Calculated properties

* CeSrO3 (No. 156), -1.5% isotropic strain within the (0001) plane: PBE lattice strain Δd/d_0 of the (0001) planes 1.554 %
* WZrS3Se (P3m1), +1.2% biaxial strain in the (0001) plane: r2SCAN+D3(BJ) lattice strain Δd/d_0 of the (0001) planes -0.442 %
* Zn4S3O (No. 156), -2% isotropic strain within the (0001) plane: PBEsol lattice strain Δd/d_0 of the (0001) planes 1.478 %
* TiTa2Hf2Se10 (No. 156), +1.5% isotropic strain within the (0001) plane: PBE+D3(BJ) lattice strain Δd/d_0 of the (0001) planes -0.682 %
* Au3AgSn4 (R3), +0.5% biaxial strain in the (0001) plane: PBE lattice strain Δd/d_0 of the (0001) planes -0.793 %
* ZrSnPtSe6 (R3), -1.6% biaxial strain in the (0001) plane: rev-vdW-DF2 lattice strain Δd/d_0 of the (0001) planes 1.849 %
* Ge3Si3N8 (No. 174), +1.2% isotropic strain within the (0001) plane: PBE lattice strain Δd/d_0 of the (0001) planes -0.454 %
* ZnMgSSe (No. 156), -1% isotropic strain within the (0001) plane: PBE lattice strain Δd/d_0 of the (0001) planes 0.689 %
* α-Ga2O3 (No. 167), +2% isotropic strain within the (0001) plane: PBEsol lattice strain Δd/d_0 of the (0001) planes -1.476 %
* Al2PSb (R3m), +0.8% biaxial strain in the (0001) plane: PBEsol lattice strain Δd/d_0 of the (0001) planes -0.439 %
* 2H-GaAs, +0.75% isotropic strain within the (0001) plane: PBEsol lattice strain Δd/d_0 of the (0001) planes -0.306 %
* MoSnS4 (No. 187), -2% isotropic strain within the (0001) plane: PBE+D3(BJ) lattice strain Δd/d_0 of the (0001) planes 0.699 %